LAK on r2SCAN geometries run on amorphous In-Zn-O with In:Zn = 1:2, Zn atom (neighbours O at 1.88, 1.91, 2.02 and 2.41 Å; nearest metal Zn at 2.77 Å; 2.28 Å from the defect) at an O vacancy (charge +2; the missing O was bonded to 2 In and 2 Zn; nearest metals Zn at 2.3 Å, Zn at 2.3 Å, In at 2.7 Å, In at 3.0 Å and Zn at 3.0 Å) (remark: such values missed their lab check; a learned potential made the glass) finished: C_Q(⁶⁷Zn) = 45.0 MHz, quadrupolar asymmetry parameter ηQ = 0.70
ωB97M-V/SMD//B3LYP-D4 with 12 explicit outer waters run on reaction [InI(H2O)5]²⁺(aq) + I⁻(aq) ⇌ [InI2(H2O)4]⁺(aq) + H2O (remark: this method missed its lab check; the method's mean absolute error on like measurements is 2.5 log units) finished: lg K for complex formation at 25 °C = -0.6, standard Gibbs free energy change for the reaction at 25 °C = 3.7 kJ/mol